Calculated properties

Calculations on orthorhombic Na3HF2 (Immm) ([001] axis strained uniaxially by +0.8%) with G0W0+BSE yield a binding energy E_bind of the lowest momentum-direct exciton of 1.950 eV, an energy of the lowest optically active exciton of 7.364 eV and a n_BSE(589 nm) of 1.468. Calculations on orthorhombic GaVO4 (Cmcm) with WC (remark: doubtful: it includes the strain energy of another functional's geometry) yield a formation energy of -2.20 eV/atom. With LDA, we obtain for Mn5Os (Cmmm) (remark: doubtful: the run may have ended in a false, metastable or unconverged electronic or spin state) a net spin moment of 0.00 μB per atom. Calculations on orthorhombic SiSe (Cmc21) with HSE06+D3(BJ) yield a theoretical electronic band gap of 1.13 eV. Calculations on orthorhombic ScIrGa2 (Cmcm) ([010] axis strained uniaxially by +1.5%) with HSE06 yield a theoretical electronic band gap of 0.00 eV. Calculations on CsCaSbBr6 (P312) with PBEsol (remark: without LO-TO splitting) yield an ω_max(Γ) of 215 cm-1. Calculations on tetragonal TaVAl2 (P4/mmm) with LDA yield a formation energy of -0.19 eV/atom. Calculations on cubic Nb2CrMn (Fm-3m) with vdW-DF-C09 yield an average volume per atom of 14.2 Å³ per atom. Calculations on cubic LaRhTe (F-43m) with WC yield an average volume per atom of 24.8 Å³ per atom. With SG4, we obtain for orthorhombic Ag2PS3 (Imm2) a lowest zone-centre optic mode frequency (negative when imaginary) of 42.60 cm-1. With PBEsol, we obtain for rhombohedral MnNi4Ga3 (R-3m) an average DOS within approximately ±0.2 eV of the Fermi level of 0.535 states/eV per atom, a spin polarization near E_F of -21.13 %, a G_VRH of 48.56 GPa, a Young's modulus (Voigt–Reuss–Hill average) of 133.4 GPa, an elastic stiffness constant C11 of 285.9 GPa and an elastic stiffness constant C12 of 135.2 GPa. With HSE03, we obtain for NiAs-type SnCu (P63/mmc) (+2.4% biaxial strain in the (10-10) plane, other dimensions held) a theoretical electronic band gap of 0.00 eV. Calculations on orthorhombic Ca2MgCdO4 (Cmmm) with LDA yield an average electronic part of the relative permittivity of 4.418 and a directionally averaged long-wavelength refractive index of 2.102. Calculations on YCo2Si2 (I4/mmm) (on the lattice of CaCo2Si2) with HSE06 yield an average DOS within approximately ±0.2 eV of the Fermi level of 0.227 states/eV per atom. With PET-MAD-S 1.6 (machine-learned potential), we obtain for tetragonal Ca2CuN2 (I4/mmm) a G_VRH of 42.75 GPa, a Young's modulus (Voigt–Reuss–Hill average) of 110.7 GPa, an elastic stiffness constant C11 of 129.2 GPa, an elastic stiffness constant C12 of 75.96 GPa, an elastic stiffness constant C13 of 46.56 GPa and an elastic stiffness constant C33 of 223.2 GPa. Calculations on cubic MgHfPtZn (F-43m) (under 5 GPa pressure) with HSE06 yield a theoretical electronic band gap of 0.00 eV.